benzotriazole adsorbed on amorphous SiO2 with 2.1 OSiMe3 and 2.1 OH per nm², non-dissociative adsorption, θ = 0.69 nm⁻² by ωB97M-V//r²SCAN+rVV10 (remark: not checked against measurements; distant slab atoms move, so it may depend on the cell's size; one small patch, and a learned potential made the glass; the surface is metastable, as it has a lower form) → adsorption energy (negative if bound) -0.97 eV